bare TiN(100), surface Ti atom (bonded to 5 N, and to N of the adsorbate; 0.2 Å above the adsorbate-free surface's top heavy atom) beside the adsorbed product of the step SiH2(NHtBu)2 → SiH2(NHtBu)* + NHtBu*, coverage 0.86 per nm² by RPBE ΔSCF on r2SCAN+rVV10 geometries (remark: its lab check passed, but had no case like this; the program warned about the relaxation's electronic state; its calibration, in a metal, may not carry over; the product may have lower forms) => core-level Ti 2p3/2 binding energy (from the Fermi level, calibrated to one measured line) 455.21 eV
clean anatase TiO2(101), surface Ti atom (bonded to 5 O, and to C of the adsorbate; 0.7 Å below the adsorbate-free surface's top heavy atom) beside intact adsorbed pyrrole, adsorbate coverage of 0.86 per nm² by r2SCAN ΔSCF on r2SCAN+rVV10 geometries (remark: its calibration, in a metal, may not carry over; less sure, as electrons probably drifted into a level that the hole pulls down; less sure for a transition metal in a compound) => core-level Ti 2p3/2 binding energy (from the vacuum level of the adsorbate-free surface, calibrated to one measured line) 463.26 eV